2H-MoSe2 (P63/mmc, hexagonal), O in an interstitial position (O_i) by DD-RSH-CAM => shortest O–Mo separation, defect charge -1 1.98 Å
2H-MoTe2, substitutional O on the Te site (O_Te) by DD-RSH-CAM (remark: this charge state isn't settled) => shortest O–Mo separation, defect charge -1 2.03 Å, O dopant offset from the lattice site at q = -1 0.84 Å